MgZr2Ir9 in P4/mmm, #123 | r²SCAN | Fermi-level density of states: 0.84 per eV per atom
BaPd2SbP in I4/mmm | r²SCAN | Fermi-level density of states: 0.36 per eV per atom